DFT results

scalar-relativistic LDA run on isolated neutral Be–Os diatomic system, lowest electronic state found, spin-unrestricted (remark: unlike r2SCAN's) finished: N↑ − N↓ at 1 Å separation = 0.00
DFT-r2SCAN run on monoclinic HfO2, Ta interstitial, charge -1 (remark: such values missed their lab check) finished: initial-state O 1s core-level binding energy shift relative to the pristine crystal for an atom 2.1 Å from the defect center = 0.21 eV, O 1s core-electron binding energy shift ΔCEBE referenced to defect-free bulk (initial-state model, mean of 3 atoms at a distance of 2.2 Å from the defect centre) = 0.35 eV, initial-state O 1s core-level binding-energy shift relative to the perfect crystal (single atom 2.3 Å from the defect center, lower value of the 2 inequivalent sites at that distance) = 0.18 eV, initial-state chemical shift of the oxygen 1s binding energy, referenced to the perfect lattice, for the atom with the higher value of 2 distinct kinds lying 2.3 Å from the centre of the defect = 0.28 eV, initial-state O 1s core-level binding energy shift relative to the pristine crystal for an atom 3.1 Å from the defect center = -0.42 eV, initial-state O 1s core-level binding energy shift relative to the pristine crystal for an atom 3.4 Å from the defect center = -0.33 eV
ωB97X-D3(BJ) run on the product complex of the gas-phase reaction HfCpCl3 + SiH(OSiH3)3 → HfHCpCl2 + SiCl(OSiH3)3, singlet; second reactant: a molecular model of a hydride; surface modeled: silica finished: Hf-Cl bond length (bond that breaks during the reaction) = 4.05 angstrom, Mayer bond index of the Hf-Cl bond that the reaction cleaves = 0.02, Si-H bond length (bond that breaks during the reaction) = 2.43 angstrom, Mayer bond index of the Si-H bond that the reaction cleaves = 0.09, Hf–H distance (bond formed in the reaction) = 1.84 angstrom, Mayer bond order for the hafnium–hydrogen bond established in the course of the reaction = 0.80
PBE0-D3(BJ)//ωB97X-D3(BJ) run on the gas-phase dissociative electron attachment e⁻ + ZnCpMe → ZnMe⁻ + Cp (remark: not checked against measurements) finished: thermochemical threshold at 0 K = 2.23 eV
transition-state theory on ωB97M-V//r2SCAN+rVV10 run on OH-terminated amorphous SiO2 (4.1 OH nm⁻²), reaction O-H* + Hf(NMe2)4 → O-Hf(NMe2)3* + HNMe2 (Hf(NMe2)4 = tetrakis(dimethylamido)hafnium) at a full inhibitor layer of 1,2,4-triazole (bound by triazole + OH* → C2H2N3* + H2O; 3.4 per nm²), less one molecule per cell,, 1.45 nm² cell, gas at 10 Pa (remark: not checked against measurements; from a constrained structure, not a true saddle; one patch of a glass that a learned potential made; the slab has a lower form; with estimated vibrations) finished: log10(r_net / s⁻¹) per site at 150 °C, competing reactions neglected = 4.1, log10(r_net / s⁻¹) per site at 250 °C, competing reactions neglected = 4.1, log10(r_net / s⁻¹) per site at 350 °C, competing reactions neglected = 4.0
DFT-r2SCAN run on Au1 Mg3 (P-3c1), r2SCAN structure finished: ballistic-limit conductance per cross-sectional area, current crossing the (0001) plane = 0.401 ×10¹⁵ S/m², ballistic-limit conductance per cross-sectional area, current crossing the (10-10) plane = 0.470 ×10¹⁵ S/m², ballistic-limit conductance per cross-sectional area, current crossing the (11-20) plane = 0.484 ×10¹⁵ S/m², ballistic-limit conductance per cross-sectional area, current crossing the (10-11) plane = 0.460 ×10¹⁵ S/m²
transition-state theory on r2SCAN+rVV10 run on individual Au atom on the (110) surface of Ta (remark: this method missed its lab check on barriers) finished: adatom hop rate per path along the easy diffusion direction at 25 °C = 79000 s⁻¹, adatom hop rate per path along the easy diffusion direction at 100 °C = 2e+06 s⁻¹, adatom hop rate per path along the easy diffusion direction at 250 °C = 8.1e+07 s⁻¹, adatom hop rate per path along the easy diffusion direction at 400 °C = 6.3e+08 s⁻¹
rev-vdW-DF2 on r2SCAN+rVV10 geometries run on hydrogenated a-SiC containing 42 atom % H (Si40C44H60 supercell), reaction Si-H + H2O → Si-OH + H2 of one molecule with one Si-H bond, lowest found in a search over such bonds (remark: barely checked against measurements; the glass is a bond-switching model; probably about 0.2 eV too low, to judge by coupled cluster on molecules) finished: ΔE‡ (relative to the separated gas molecule and glass) = 1.19 eV
ωB97M-V//ωB97X-D3(BJ) run on gas-phase dissociative ionization e⁻ + AsH(tBu) → AsH⁺ + tBu + 2 e⁻ (remark: not checked against measurements) finished: thermochemical threshold at 0 K = 11.65 eV
DFT-HSE06 run on Zn1 Zr2 (I4/mmm), r2SCAN structure (remark: the lattice has imaginary phonons at 295 K in one or more functionals) finished: mean Fermi velocity vF = 4.98 ×10⁵ m/s
r2SCAN on r2SCAN+rVV10 geometries run on amorphous Al2O3 with 7.2 OH per nm², F atom (bonded to Al of the surface) of reacted XeF2 (split into Xe (with no bond to the surface) and 2 × F (on Al)), coverage 0.90 per nm² (remark: one small patch, and a learned potential made the glass; the surface is metastable, as it has a lower form; other products may be lower) finished: Q_Bader of F (ground state) = -0.86 e, Bader charge on F in the core-hole state, including the charge of the hole = 0.01 e, gain in QTAIM electron population of the adsorbate due to the core hole (exaggerates the charge transfer) = 0.12
transition-state theory on rev-vdW-DF2//r2SCAN+rVV10 run on β-Si3N4(0001) with mixed OH/NH termination (6.0 and 6.0 groups per nm², respectively), HfCl4 adsorbed on a full inhibitor layer of bis(dimethylamino)dimethylsilane (bound by SiMe2(NMe2)2 + H* → SiC4H12N* + C2H7N; 2.0 per nm²), less one molecule per cell,, 1.50 nm² cell, gas at 10 Pa (remark: not checked against measurements; the slab has a lower form; with estimated vibrations) finished: log10 θeq of the intact molecule at 250 °C, neglecting reactions = -0.4
r2SCAN on r2SCAN+rVV10 geometries run on Ru(0001)-p(2×2)-O (θ = 1/4, hcp sites), F atom (bonded to N; one of 3 alike) of intact adsorbed NF3, coverage 0.99 per nm² (remark: at best metastable, as a reacted form is lower) finished: Q_Bader of F (ground state) = -0.29 e, Bader charge on F in the core-hole state, including the charge of the hole = 0.13 e, gain in QTAIM electron population of the adsorbate due to the core hole (exaggerates the charge transfer) = 0.78
r2SCAN+rVV10 run on free-standing slab model of the anatase (I41/amd) TiO2 (100) surface containing 6 cation layers, bare (remark: not checked against measurements) finished: mean nearest-neighbor cation–anion distance in cation layer 1 from the surface (two-face average) = 1.881 angstrom, mean nearest-neighbor cation–anion distance in cation layer 2 from the surface (two-face average) = 1.948 angstrom, mean nearest-neighbor cation–anion distance in cation layer 3 from the surface (two-face average) = 1.940 angstrom
DFT-r2SCAN run on amorphous 1:3:6 indium-gallium-zinc oxide, O atom (bonded to 1 In and 2 Zn; 3.29 Å from the defect) at an O vacancy (charge 0; the missing O was bonded to 1 Ga and 2 Zn; nearest metals Zn at 1.6 Å, Ga at 1.6 Å, Zn at 2.2 Å, Zn at 2.6 Å and Ga at 3.3 Å) (remark: not checked against measurements; a learned potential made the glass; with the core hole its sign may differ) finished: initial-state O 1s core-level binding energy shift relative to the O average in the defect-free film = -0.08 eV, initial-state O 1s core-level binding energy shift relative to the same atom in the defect-free structure = -0.29 eV
r2SCAN + Boltzmann transport with electron-phonon scattering run on L12 Ni3Ge (remark: this method missed its lab check on Hall coefficients for a constant mean free path) finished: ordinary Hall coefficient for ωcτ ≪ 1 at 295 K (RH < 0 for electrons) = -10.9 ×10⁻¹⁰ m³/C, phonon-limited μH(295 K) = 30 cm²/(V s)
DFT-r2SCAN run on InGaZnO4 (amorphous, low density, 5.24 g/cm³), O atom (bonded to 1 In and 3 Zn at 1.89 to 2.40 Å), defect-free, quenched sample 3 (remark: such values missed their lab check; a learned potential made the glass) finished: C_Q(¹⁷O) = 2.80 MHz, quadrupolar asymmetry = 0.19
transition-state theory on optB88-vdW//r2SCAN+rVV10 run on clean C54-TiSi2(001), MoO2Cl2 adsorbed on a full inhibitor layer of acetic acid (bound by AcOH → C2H3O2* + H*; 3.2 per nm²), less one molecule per cell,, 1.57 nm² cell (remark: not checked against measurements; its electronic state is in doubt; the slab has a lower form; with estimated vibrations) finished: molecular desorption activation energy from the local Arrhenius slope at 400 °C = 2.74 eV, log10(k_des/s⁻¹) for molecular desorption at 250 °C = -8.6, log10(k_des/s⁻¹) for molecular desorption at 400 °C = -2.6, log10(k_des/s⁻¹) for molecular desorption at 550 °C = 1.1
r2SCAN+rVV10 run on (111) surface of silicon with every outermost atom terminated by a single fluorine atom, etch step (*Si)2SiF2 + HCl(g) → (*Si)SiClF2 + *SiH (HCl breaking the Si-Si back bond; once the site has reacted with 1 F2), 1.15 nm² cell (remark: an adsorbed atom starts beneath the surface; other bonds change too) finished: change in outward dipole moment per cell from the initial surface to the adsorbed products = 0.05 e Å
r2SCAN ΔSCF on r2SCAN+rVV10 geometries run on bare TiN(100), C atom (in CHO2; bonded to H and 2 O) of reacted HCOOH (split into CHO2 (on Ti) and H (on N)), coverage 0.86 per nm² (remark: its lab check passed, but had no case like this; other products may be lower) finished: binding energy of the C 1s photoemission line (zero at the Fermi level, calibrated using one measured line) = 287.52 eV
transition-state theory with Eckart tunneling on ωB97M-V//ωB97X-D3(BJ) run on metathesis reaction GaF3 + Si2H6 → GaHF2 + SiH3SiH2F in the gas phase (remark: not checked against measurements; overstated, as the saddle lies below the reactants) finished: log10 of the fraction of collisions leading to reaction at 100 °C (high-pressure limit) = -5.2, log10 of the fraction of collisions leading to reaction at 200 °C (high-pressure limit) = -5.1, log10 of the fraction of collisions leading to reaction at 300 °C (high-pressure limit) = -5.0, log10 of the fraction of collisions leading to reaction at 400 °C (high-pressure limit) = -4.9
r2SCAN ΔSCF on HSE06 geometries run on amorphous Al2O3 on amorphous InGaZn4O7, O atom (bonded to 1 H at 0.96 Å, 2 Zn at 1.97 to 2.08 Å and 1 In at 2.22 Å; bonded to the added H; 2.9 Å into the amorphous InGaZn4O7 from the interface) at Al on Zn's site with added H (charge +2; 2.2 Å into the amorphous InGaZn4O7 from the interface) in a stack (remark: atoms' shifts narrowly missed their lab check; one small model of the interface; includes a wider rearrangement of the stack) finished: O 1s XPS peak shift toward higher binding energy from the average position inside the amorphous InGaZn4O7 before the defect is introduced = 2.03 eV
DFT-r2SCAN run on Si at the Σ3 (111)[1-10] symmetric tilt grain boundary of bcc W, one solute atom per 0.70 nm² (remark: not checked against measurements) finished: surface segregation energy from a substitutional site in bulk W, solute at its most stable site on either fracture surface (negative if bound) = -2.16 eV
r2SCAN+rVV10 run on a free-standing (101) film of 10 cation layers cut from rutile (P42/mnm) SnO2, bare (remark: not checked against measurements) finished: surface energy σ (mean of both faces) = 1.93 J/m2, ΔE vs. bulk rutile (P42/mnm) = 327.7 meV per cation, absolute difference in E_vac between the top and bottom surfaces = 0.00 eV